First-principles data

In the lab, AlAs (zincblende, F-43m) at ambient pressure shows a = 5.661 Å (298 K) and a density of 3.76 g/cm³ (calculated from lattice parameter). Calculations on AlAs (at 2 GPa) with GGA-PBE yield a lattice constant a of 5.679 Å, a crystallographic density D_x of 3.695 g cm⁻³, an average distance from each atom to its closest neighbor of 2.459 Å, a shortest bond length from As to its first coordination sphere of 2.459 Å, a maximum distance from As to its first-shell neighbors of 2.459 Å and a ΔV/V of -2.757 %.

Calculations on In3GaTeSe3 (space group P3m1) (+1.2% biaxial strain in the (0001) plane) with PBE+D3(BJ) yield a lattice constant a of 4.077 Å, a c lattice constant of 33.15 Å, a crystallographic density D_x of 5.418 g cm⁻³, an average distance from each atom to its closest neighbor of 2.662 Å, a shortest bond length from Te to its first coordination sphere of 2.799 Å and a maximum distance from Te to its first-shell neighbors of 2.801 Å.